samsonite (Ag4MnSb2S6) by r2SCAN meta-GGA => shear modulus 19.5 GPa, Young's modulus 51.0 GPa, Poisson ratio 0.31, density 5.42 g/cm³, hydrostatic bulk modulus 42.4 GPa, universal anisotropy index 0.38; vs observed: density = 5.56 g/cm³ (samsonite, single crystal, calculated from X-ray cell)